| crystal | symmetry | case | functional | remark | result |
|---|---|---|---|---|---|
| tetragonal intermetallic CoPt₂Cu | I4/mmm | - | EAM (force field) | - | shear modulus (VRH average) 59.32 GPa; Hill Young's modulus E_H 163.0 GPa; single-crystal elastic constant C11 275.2 GPa; single-crystal elastic constant C12 189.7 GPa; single-crystal elastic constant C13 193.9 GPa; single-crystal elastic constant C33 235.6 GPa |
| orthorhombic palladium fluoride (PdF₄) | Cmce | atomically thin sheet, 3-layer stack | MS1 | - | work function 9.47 eV |
| orthorhombic niobium vanadium oxide (NbVO₅) | Pnma | manganese dopant on a vanadium site, substitution level 1/4 | r2SCAN+rVV10 | - | total magnetic moment per cell 2 μ_B; maximum local spin moment 1.436 μ_B |
| monoclinic iron niobium oxide (Fe₂Nb₂O₇) | C2/m | (010) slab, d_slab = 12.1 Å | HSE06 hybrid DFT | doubtful: this k-mesh is coarse for a metal | valence band maximum below the vacuum level 5.93 eV |
| cubic KSbO₃ | Fd3̄m | - | r2SCAN meta-GGA | - | a-axis length 10.49 Å |
| tetragonal intermetallic RuRh₂Co | P4/mmm | - | HSE06 hybrid DFT | doubtful: it includes the strain energy of another functional's geometry | formation enthalpy -0.06 eV/atom |
| trigonal lithium barium tantalum oxide (LiBa₃Ta₂O₉) | P3̄m1 | neutral barium monovacancy (site 1 of 2), 30 atoms per supercell | r2SCAN meta-GGA | - | mean outward NN displacement Δr around the defect 0.035 Å; maximum host-atom displacement 0.102 Å |
| triclinic PdSi₇O₁₆ | P1 | middle dopant–dopant configuration | r2SCAN meta-GGA | - | total magnetic moment per cell 2 μ_B; maximum local spin moment 0.749 μ_B |
| orthorhombic intermetallic Fe₂Pd₆Au(001) surface | Fmmm | d_slab = 11.7 Å | GGA-PBEsol | - | specific surface energy 2.10 J/m2 |
| triclinic strontium calcium copper fluoride (SrCa₂CuF₈) | P1̄ | neutral interstitial hydrogen, 36 atoms per supercell | HSE06 hybrid DFT | - | total magnetic moment per cell 2 μ_B; maximum local spin moment 0.768 μ_B |
| monoclinic Pb₃S₂Br₂(001) surface | C2/m | d_slab = 7.6 Å | sX-LDA | - | electron affinity (EA) 4.01 eV |
| monoclinic tin oxide (Sn₂O₃) | C2/m | - | HSE06+D3(BJ) | - | computed minimum direct band gap 2.659 eV; hole eff. mass (directional harmonic avg.) 0.976 mₑ |
| Ni8ZnSi2 | Immm | (001) surface, 5.3 Å film | GGA-PBEsol | - | magnetic moment per atom 0.16 Bohr magnetons per atom |
| trigonal Al₂In₂P₃As(112̄0) surface | P3m1 | d_slab = 4.0 Å | sX-LDA | - | computed E_gap 2.39 eV |
| tetragonal VGeO₄(110) surface | I4₁md | d_slab = 4.4 Å | mBEEF | doubtful: it includes the strain energy of another functional's geometry | specific surface energy 0.96 J/m2 |
| KNaZnSe2 | C2/c | (001) surface, 10.8 Å film | DFT-LDA | - | computed minimum direct band gap 1.848 eV |
| rhombohedral Al₄In₃AsSb₆ | R3m | neutral interstitial copper, 42 atoms per supercell | GGA-PBEsol | doubtful: it relaxed to a cell whose proportions differ from the given one's by over 8% | computed occupied-unoccupied gap 0.000 eV |
| monoclinic Pt₄Rb₂SeS₅ | Cm | - | r2SCAN meta-GGA | - | formation enthalpy -0.82 eV/atom |
| tetragonal intermetallic Ga₂Mg₅Bi | I4/mmm | - | HSE06 hybrid DFT | doubtful: it includes the strain energy of another functional's geometry | formation enthalpy -0.07 eV/atom |
| cubic YK₂O₆I(110) surface | Fm3̄m | d_slab = 8.7 Å | HSE06 hybrid DFT | - | valence band maximum below the vacuum level 6.41 eV |
| NdRh2B2C | I4/mmm | (100) surface, 5.7 Å film | GGA-PBEsol | - | specific surface energy 2.11 J/m2 |
| monoclinic cadmium zinc telluride (Cd₃ZnTe₄) | Pm | indium dopant on a cadmium site (site 1 of 3), substitution level 1/12 | r2SCAN meta-GGA | doubtful | energy of substitution 1.05 eV |
| intermetallic VZnGa₂ | - | (100) surface slab, around 9 Å in thickness | vdW-DF-C09 | - | magnetic moment per atom 0.14 Bohr magnetons per atom |
| rhombohedral Ti₂CAs(112̄0) surface | R3̄m | d_slab = 6.3 Å | PET-OMAD-S (machine-learned potential) | - | specific surface energy 2.22 J/m2 |
| hexagonal samarium copper silicide (SmCuSi) | P6₃/mmc | - | TM | - | D(E) averaged from about 0.2 eV below to about 0.2 eV above E_F 2.587 states/eV per atom; spin polarization near E_F 87.90 %; maximum local spin moment 5.220 μ_B |
| rhombohedral barium lead scandium oxide (BaPb₂Sc₄O₉) | R3̄m | - | r2SCAN meta-GGA | doubtful: the cell and its end members may not have kept one structure | E_mix (ref. Ba₃Sc₄O₉ and Pb₃Sc₄O₉, both R3̄m) -32.05 meV/atom |
| triclinic indium gallium phosphide (In₅Ga₃P₈) | P1 | lead dopant on an indium site (site 1 of 5), substitution level 1/10 | SevenNet-0 (machine-learned potential) | - | energy of substitution 1.06 eV |
| rhombohedral intermetallic MnNi₃(0001) surface | R3̄m | d_slab = 10.1 Å | PBEsol+DMFT | - | largest persistent d-electron local moment in the paramagnet 3.683 μ_B; largest instantaneous d-shell magnetic moment 3.803 μ_B |
| GeSi2 | I41/amd | (101) surface, 15.2 Å film, hydrogen-capped | r2SCAN meta-GGA | - | valence band maximum below the vacuum level 4.65 eV |
| tetragonal lanthanum rhodium gallium germanide (LaRh₂GaGe) | I4mm | aluminum dopant on a gallium site, substitution level 1/5 | SOGGA | - | D(E) averaged from about 0.4 eV below to about 0.4 eV above E_F 0.508 states/eV per atom |
| rhombohedral intermetallic Ti₄CuAl₃(112̄0) surface | R3m | d_slab = 5.7 Å | r2SCAN meta-GGA | doubtful: the cells may differ in a second way, such as a distortion that only some of them made, so their differences needn't come from the stated change | work function 3.63 eV |
| rhombohedral perovskite CuLaO₃ | - | magnesium dopant on a lanthanum site, substitution level 1/8 | GGA-PBEsol | - | D(E) averaged from about 0.4 eV below to about 0.4 eV above E_F 0.269 states/eV per atom |